Computed values

Compound  System  Theory  Remark  Co 2p3/2 core-level binding energy relative to EF (calibrated against one experimental peak) [eV]
bare (0001)-oriented cobalt surface  surface Co atom (bonded to 9 Co, and to C and O of the adsorbate; level with the adsorbate-free surface's top heavy atom) beside intact adsorbed CF3COOH, surface coverage 1.19 nm⁻²  PBEsol ΔSCF on r²SCAN+rVV10 geometries  its lab check passed, but had no case like this; its calibration, in a metal, may not carry over; about the mean of a spin-split line  778.34